{"compound": "Ba2Ag6In", "space_group": "P-3m1", "system": "(10-10) surface, 10.9 Å film", "method": "BLYP", "average DOS within approximately ±0.2 eV of the Fermi level [states/eV per atom]": 0.398}
{"compound": "tetragonal Mg6AuGa (100)", "space_group": "I4/mmm", "system": "7.4 Å thick film", "method": "AM05", "average DOS within approximately ±0.2 eV of the Fermi level [states/eV per atom]": 0.367}
{"compound": "L10 FeNi", "space_group": "P4/mmm", "method": "LDA", "average DOS within approximately ±0.2 eV of the Fermi level [states/eV per atom]": 0.651, "average v_F [10⁵ m/s]": 4.370, "spin polarisation near the Fermi level [%]": -32.84, "maximum atom-resolved spin moment [μB]": 2.535, "experiment": "Fe0.5Ni0.5 (alloy, Fm-3m): ordered moment 2.6 μB (for Fe, neutron diffraction and magnetometry)"}
{"compound": "YHfPt4Ga2", "space_group": "P-6m2", "system": "(11-20) surface, 10.7 Å film", "method": "r2SCAN", "average DOS within approximately ±0.2 eV of the Fermi level [states/eV per atom]": 0.562}